Calculated properties

[r2SCAN+rVV10] Y6IrI10 in P-1, (0 0 1) surface, top layer I, then I and I, from the bulk band edges: ionization potential = 4.11 eV
[r2SCAN with HSE06 band edges] ScSe2 in C2/m, I on Se's site, site 4i at 0.19 0 0.72, in the growth that favours it most: formation energy with Fermi level at valence band top (charge +1) = 1.45 eV, formation energy with Fermi level at valence band top (charge 0) = 2.33 eV